DFT results

r²SCAN+rVV10 run on molybdenum(IV) telluride, Sb_Te center in a sheet, 1 in 24 finished: substitution energy = 1.35 eV
MACE-MPA-0 (machine-learned potential) run on HfSi₅C₆ [#6], B_C center (site 2 of 6), 1 in 12 finished: substitution energy = 1.46 eV